Computed values

Within HISS, the (11-20) surface plane of BaAlSnH (P3m1) (9.1 Å thick layer) is found to have an electron affinity χ of 3.2 eV.
Aluminum on the gallium site (Al(Ga)) (site 3 of 3) in Mg2AgGa8 (Cmmm) (substitution level 1/24) was studied in r2SCAN, where its ΔE_sub equals 0.0 eV.
Li2CdCoN2 (Cm) was studied in PBEsol (remark: doubtful: a reported test of magnetic order or of stability may not show what is said of it), where its bulk modulus K equals 76 GPa.
The (100) surface plane of SrRhCoAs2 (I-4m2) (3.9 Å thick layer) was studied in HSE12, where its magnetic moment equals 0.4 μ_B/atom.
Ni10HgAu (C2/m) was studied in HSE06 (remark: doubtful: the cell isn't fully relaxed), where its volume equals 13 Å³ per atom.
Gallium on the thallium site (Ga(Tl)) in YbPdTl (P31m) (substitution level 1/9) was studied in r2SCAN, where its cell length a equals 7.701 angstrom, its cell parameter along the c axis equals 3.859 angstrom, its ⟨d⟩ from the doped site to its 4 NNs equals 2.652 angstrom and its volume change per atom equals -1.464 %.
Within optB86b-vdW, ordered Hf0.5Ti4.5Ge3 (P312) is found to have a mean density of states in a window of roughly ±0.4 eV centred on E_F of 0.778 states/eV per atom.
Within rMS-RPBEl, the neutral iridium vacancy (V(Ir)) in Ti2Ir2Sn (P4/mbm) (30-atom cell, chemical potentials of the pure elements) (remark: doubtful: it includes the strain energy of another functional's geometry) is found to have a defect formation enthalpy ΔH_f of 2.4 eV.
Zirconium on the magnesium site (Zr(Mg)) in CaTi2O4-type MgAl2O4 (substitution level 1/6) was studied in r2SCAN, where its theoretical energy gap between occupied and unoccupied states equals 0.000 eV.
Within r²SCAN-L, V substituting for Nb (site 1 of 3) in Ta5Nb3C2N2 (P3m1) (1 in 12) is found to have a mean density of states in a window of roughly ±0.4 eV centred on E_F of 0.397 states/eV per atom.
Within LDA, Bi substituting for Se in Pd2SeS3 (P21) (1 in 4) (remark: doubtful: it includes the strain energy of another functional's geometry) is found to have a ΔE_sub of 0.0 eV.
Pd5Cu2Sb (Fmmm) was studied in r²SCAN+SOC, where its mean density of states in a window of roughly ±0.4 eV centred on E_F equals 0.486 states/eV per atom.
Pb4MgSe3S2 (P1) was studied in PBEsol, where its theoretical energy gap equals 0.7 eV.
The (100) surface plane of Ca2Pt2Sn (Immm) (4.4 Å thick layer) was studied in HSE06, where its work function φ equals 3.3 eV.
Within MACE-MPA-0 (machine-learned potential), V2WSi5Ge (C2) is found to have a transverse elastic wave velocity in the polycrystal of 4.725 km s⁻¹ and a Debye temperature Θ_D from the average sound velocity of 659.0 K.
A neutral Se vacancy (site 1 of 2) in Pb4SnSe2Te3 (Imm2) (30-atom cell, from the pure elements) was studied in r2SCAN, where its defect formation enthalpy ΔH_f equals 2.5 eV.
Within HSE06, the (010) surface plane of ordered Ga2Se1.5Te1.5 (Cm) (8.1 Å thick layer) is found to have an average nearest-neighbor distance ⟨d_NN⟩ of 2.414 angstrom, a film thickness t from the outermost nuclear positions of 7.554 angstrom and a minimum distance between any two atoms of 2.327 angstrom.
Within r2SCAN, a neutral N vacancy (site 5 of 5) in Ta2W4CN5 (P3m1) (48-atom cell) is found to have a mean density of states in a window of roughly ±0.4 eV centred on E_F of 0.372 states/eV per atom.
Ti3In (Fm-3m) was studied in v2-sregTM, where its magnetic moment equals 0.5 μ_B/atom.
The (001) surface plane of Ti3V (Cmcm) (8.5 Å thick layer) was studied in PBEsol, where its mean density of states in a window of roughly ±0.2 eV centred on E_F equals 1.450 states/eV per atom.
The neutral vanadium vacancy (Vac(V)) (6-fold site) in C14 TaV2 (36-atom supercell) was studied in HSE06, where its mean density of states in a window of roughly ±0.4 eV centred on E_F equals 0.732 states/eV per atom.
A (001) film of ZrTiSi (~7 Å thick, indexed on the ordered crystal's axes) was studied in PBEsol+DMFT, where its theoretical energy gap equals 0.0 eV.
The (010) surface plane of TiNb2Mo3 (Cmm2) (9.0 Å thick layer) was studied in HSE06, where its work function φ equals 4.6 eV.
Within HSE06, a neutral native indium interstitial (In(i)) in InCoSb (F-43m) (24-atom cell, chemical potentials of the pure elements) (remark: doubtful: it includes the strain energy of another functional's geometry) is found to have a defect formation enthalpy ΔH_f of 2.4 eV.